According to rev-vdW-DF2, an ordered monolayer of the carboxylic acid C13H26O2 (R-COOH → RCOO* + ½ H2, R = dodecyl) on bare Ti(0001) substrate (areal density 5.39 nm⁻², 2-molecule supercell) (remark: not checked against measurements; r2SCAN+rVV10's magnetism here may be an artefact) has a work function of the uncoated surface of 4.56 eV.
At the optB88-vdW on rev-vdW-DF2 geometries level, an ordered monolayer of the phosphonic acid C12H27O3P (R-PO(OH)2 → RPO3* + H2, R = dodecyl) on bare Ir(111) (5.24 molecules per nm², 1 per cell) (remark: not checked against measurements; noisy by about 0.05 eV) shows a work function of the uncoated surface of 5.77 eV.
According to r2SCAN+rVV10 on rev-vdW-DF2 geometries, an ordered monolayer of the amine C4H11N (R-NH2 → RNH2*, R = butyl) on bare Cu(110) substrate (areal density 4.46 nm⁻², 2-molecule supercell) (remark: not checked against measurements) has a work function of the uncoated surface of 4.55 eV.
At the optB88-vdW on rev-vdW-DF2 geometries level, an ordered monolayer of the phosphonic acid C11H26NO3P (R-PO(OH)2 → RPO3H* + ½ H2, R = 11-aminoundecyl) on bare Co(0001) (3.81 molecules per nm², 1 per cell) (remark: not checked against measurements; noisy by about 0.05 eV) shows a work function of the uncoated surface of 5.23 eV.
At the BEEF-vdW on rev-vdW-DF2 geometries level, an ordered monolayer of the carboxylic acid C12H24O2 (R-COOH → RCOO* + ½ H2, R = undecyl) on bare Ta(110) (5.21 molecules per nm², 2 per cell) (remark: not checked against measurements) shows a work function of the uncoated surface of 5.01 eV.
At the optB88-vdW on rev-vdW-DF2 geometries level, an ordered monolayer of the carboxylic acid C7H6O2 (R-COOH → RCOO* + ½ H2, R = phenyl) on bare Pd(111) (5.09 molecules per nm², 2 per cell) (remark: not checked against measurements; r2SCAN+rVV10's magnetism here may be an artefact; noisy by about 0.05 eV) shows a work function of the uncoated surface of 5.59 eV.
According to BEEF-vdW on rev-vdW-DF2 geometries, an ordered monolayer of the amine C12H27N (R-NH2 → RNH2*, R = dodecyl) on bare tetragonal W2N(001), of the β-Mo2N type (3.64 molecules per nm², 2 per cell) (remark: not checked against measurements) has a work function of the uncoated surface of 4.18 eV.
At the r2SCAN+rVV10 on rev-vdW-DF2 geometries level, an ordered monolayer of the phosphonic acid C10H6F17O3P (R-PO(OH)2 → RPO3* + H2, R = 1H,1H,2H,2H-perfluorodecyl) on bare Al(111) (3.63 molecules per nm², 1 per cell) (remark: not checked against measurements) shows a work function of the uncoated surface of 4.17 eV.
According to optB88-vdW on rev-vdW-DF2 geometries, an ordered monolayer of the carboxylic acid C7H6O2 (R-COOH → RCOO* + ½ H2, R = phenyl) on clean (100) facet of ZrN (areal density 3.82 nm⁻², 2-molecule supercell) (remark: not checked against measurements; noisy by about 0.05 eV) has a work function of the uncoated surface of 2.70 eV.
According to optB88-vdW on rev-vdW-DF2 geometries, an ordered monolayer of the phosphonic acid C6H7O3P (R-PO(OH)2 → RPO3H* + ½ H2, R = phenyl) on bare Ag(111) (3.97 molecules per nm², 2 per cell) (remark: not checked against measurements; noisy by about 0.05 eV) has a work function of the uncoated surface of 4.81 eV.
According to rev-vdW-DF2, an ordered monolayer of the amine C12H27N (R-NH2 → RNH2*, R = dodecyl) on clean (110) facet of RuO2 (areal density 5.1 nm⁻², 2-molecule supercell) (remark: not checked against measurements; r2SCAN+rVV10's magnetism here may be an artefact) has a work function of the uncoated surface of 5.69 eV.
According to BEEF-vdW on rev-vdW-DF2 geometries, an ordered monolayer of the carboxylic acid C19H38O2 (R-COOH → RCOO* + ½ H2, R = octadecyl) on bare (0001) surface of θ-TaN ending in an Ta layer (areal density 3.84 nm⁻², 2-molecule supercell) (remark: not checked against measurements) has a work function of the uncoated surface of 5.25 eV.
According to optB88-vdW on rev-vdW-DF2 geometries, an ordered monolayer of the alcohol C18H38O (R-OH → RO* + ½ H2, R = octadecyl) on bare Rh(111) (4.6 molecules per nm², 2 per cell) (remark: not checked against measurements; noisy by about 0.05 eV) has a work function of the uncoated surface of 5.46 eV.
According to optB88-vdW on rev-vdW-DF2 geometries, an ordered monolayer of the carboxylic acid C7H6O2 (R-COOH → RCOO* + ½ H2, R = phenyl) on clean (110) facet of RuAl (areal density 3.19 nm⁻², 2-molecule supercell) (remark: not checked against measurements; r2SCAN+rVV10's magnetism here may be an artefact; noisy by about 0.05 eV) has a work function of the uncoated surface of 4.92 eV.
At the optB88-vdW on rev-vdW-DF2 geometries level, an ordered monolayer of the carboxylic acid C12H22O2 (R-COOH → RCOO* + ½ H2, R = undec-10-enyl) on bare Pt(111) substrate (areal density 5 nm⁻², 1-molecule supercell) (remark: not checked against measurements; noisy by about 0.05 eV) shows a work function of the uncoated surface of 5.99 eV.
According to r2SCAN+rVV10 on rev-vdW-DF2 geometries, an ordered monolayer of the thiol C6H5F9S (R-SH → RS* + ½ H2, R = 1H,1H,2H,2H-perfluorohexyl) on bare Au(111) (3.43 molecules per nm², 1 per cell) (remark: not checked against measurements; without the herringbone reconstruction) has a work function of the uncoated surface of 5.28 eV.
According to rev-vdW-DF2, an ordered monolayer of the thiol C6H6S (R-SH → RS* + ½ H2, R = phenyl) on bare Nb(110) substrate (areal density 3.72 nm⁻², 2-molecule supercell) (remark: not checked against measurements) has a work function of the uncoated surface of 4.69 eV.
According to optB88-vdW on rev-vdW-DF2 geometries, an ordered monolayer of the thiol C10H5F17S (R-SH → RS* + ½ H2, R = 1H,1H,2H,2H-perfluorodecyl) on bare CoSi2(111), ending in a Si-Co-Si trilayer (areal density 3.28 nm⁻², 2-molecule supercell) (remark: not checked against measurements; noisy by about 0.05 eV) has a work function of the uncoated surface of 5.32 eV.
At the optB88-vdW on rev-vdW-DF2 geometries level, an ordered monolayer of the alcohol C4H10O (R-OH → RO* + ½ H2, R = butyl) on bare Ni(111) substrate (areal density 4.81 nm⁻², 1-molecule supercell) (remark: not checked against measurements; noisy by about 0.05 eV) shows a work function of the uncoated surface of 5.38 eV.
At the optB88-vdW on rev-vdW-DF2 geometries level, an ordered monolayer of the carboxylic acid C8H8O2 (R-COOH → RCOO* + ½ H2, R = benzyl) on clean (110) facet of NiAl (areal density 3.46 nm⁻², 2-molecule supercell) (remark: not checked against measurements; noisy by about 0.05 eV) shows a work function of the uncoated surface of 4.89 eV.
At the optB88-vdW on rev-vdW-DF2 geometries level, an ordered monolayer of the thiol C18H38S (R-SH → RS* + ½ H2, R = octadecyl) on bare Re(0001) (4.36 molecules per nm², 2 per cell) (remark: not checked against measurements; noisy by about 0.05 eV) shows a work function of the uncoated surface of 5.26 eV.
At the optB88-vdW on rev-vdW-DF2 geometries level, an ordered monolayer of the carboxylic acid C13H23F3O2 (R-COOH → RCOO* + ½ H2, R = 12,12,12-trifluorododecyl) on clean (100) facet of TiN (areal density 3.2 nm⁻², 2-molecule supercell) (remark: not checked against measurements; noisy by about 0.05 eV) shows a work function of the uncoated surface of 3.19 eV.
At the r2SCAN+rVV10 on rev-vdW-DF2 geometries level, an ordered monolayer of the phosphonic acid C8H19O3P (R-PO(OH)2 → RPO3H* + ½ H2, R = octyl) on adsorbate-free β-phase Mo2N(001) (areal density 3.69 nm⁻², 2-molecule supercell) (remark: not checked against measurements; r2SCAN+rVV10's magnetism here may be an artefact) shows a work function of the uncoated surface of 3.80 eV.